Computed values

OH-terminated amorphous SiO2 (4.1 OH nm⁻²), tetrakis(dimethylamido)hafnium adsorbed on a full inhibitor layer of octylphosphonic acid (bound by OctPO3H2 + OH* → PC8H18O3* + H2O; 4.1 per nm²), 1.45 nm² cell, gas at 10 Pa by transition-state theory on HSE06-D3(BJ)//r2SCAN+rVV10 (remark: not checked against measurements; one patch of a glass that a learned potential made; the slab has a lower form; with estimated vibrations) -> log10 of the fractional coverage of physisorbed or chemisorbed intact molecules in equilibrium with the gas at 250 °C, not counting reactions -9.0
bare ruthenium(0001), trihydrido(trimethylamine)aluminium adsorbed on a full inhibitor layer of butanethiol (bound by BuSH → C4H9S* + ½ H2; 5.7 per nm²), 1.57 nm² cell, gas at 10 Pa by transition-state theory on r2SCAN+rVV10 (remark: not checked against measurements; with estimated vibrations) -> log10 of the fractional coverage of physisorbed or chemisorbed intact molecules in equilibrium with the gas at 250 °C, not counting reactions -10.0
hydroxylated (0001) face of hexagonal wurtzite ZnO with OH in bridging positions at 5.6 groups per nm², bis(ethylcyclopentadienyl)ruthenium adsorbed on a full inhibitor layer of (dimethylamino)trimethylsilane (bound by SiMe3(NMe2) + H* → SiC3H9* + C2H7N; 2.8 per nm²), 1.44 nm² cell, gas at 10 Pa by transition-state theory on HSE06-D3(BJ)//r2SCAN+rVV10 (remark: not checked against measurements; the polar slab has an unscreened field; with estimated vibrations) -> log10 of the fractional coverage of physisorbed or chemisorbed intact molecules in equilibrium with the gas at 250 °C, not counting reactions -9.9
bare Ir(111), HfCl4 adsorbed on a full inhibitor layer of (dimethylamino)trimethylsilane (bound by SiMe3(NMe2) → SiC5H14N* + ½ H2; 1.9 per nm²), less one molecule per cell,, 1.59 nm² cell, gas at 10 Pa by transition-state theory on r2SCAN+rVV10 (remark: not checked against measurements; with estimated vibrations) -> log10 of the fractional coverage of physisorbed or chemisorbed intact molecules in equilibrium with the gas at 250 °C, not counting reactions 0.0
clean (100)-oriented TiN surface, bis(ethylcyclopentadienyl)ruthenium adsorbed on a full inhibitor layer of octylphosphonic acid (bound by OctPO3H2 → PC8H18O3* + ½ H2; 5.0 per nm²), 1.78 nm² cell, gas at 10 Pa by transition-state theory on rev-vdW-DF2//r2SCAN+rVV10 (remark: not checked against measurements; its electronic state is in doubt; with estimated vibrations) -> log10 of the fractional coverage of physisorbed or chemisorbed intact molecules in equilibrium with the gas at 250 °C, not counting reactions -11.0
OH-terminated hexagonal La2O3(0001) at a coverage of 10.0 OH nm⁻², tricarbonyl(trimethylenemethane)ruthenium adsorbed on a full inhibitor layer of butanethiol (bound by BuSH + OH* → C4H9S* + H2O; 5.8 per nm²), 1.20 nm² cell, gas at 10 Pa by transition-state theory on ωB97M-V//r2SCAN+rVV10 (remark: not checked against measurements; the slab has a lower form; the surface has many forms, and lower ones may exist; with estimated vibrations) -> log10 of the fractional coverage of physisorbed or chemisorbed intact molecules in equilibrium with the gas at 250 °C, not counting reactions -10.4
OH-covered wurtzite CoO(0001) (5.7 bridging OH/nm²) as a model for the native oxide on Co, (1-ethyl-1,4-cyclohexadiene)(ethylbenzene)ruthenium adsorbed, 1.40 nm² cell, gas at 10 Pa by transition-state theory on HSE06-D3(BJ)//r2SCAN+rVV10 (remark: not checked against measurements; crowded by its periodic images) -> log10 of the fractional coverage of physisorbed or chemisorbed intact molecules in equilibrium with the gas at 250 °C, not counting reactions -5.3
non-crystalline RuO2 skin on Ru(0001) carrying 3.8 OH groups per nm² (native oxide of ruthenium, modelled), HfCl4 adsorbed on a full inhibitor layer of pyridine (bound by pyridine → pyridine*; 1.9 per nm²), less one molecule per cell,, 1.57 nm² cell, gas at 10 Pa by transition-state theory on optB88-vdW//r2SCAN+rVV10 (remark: not checked against measurements; a better pose may have been missed; its electronic state is in doubt; one patch of a glass that a learned potential made; with estimated vibrations) -> log10 of the fractional coverage of physisorbed or chemisorbed intact molecules in equilibrium with the gas at 250 °C, not counting reactions 0.0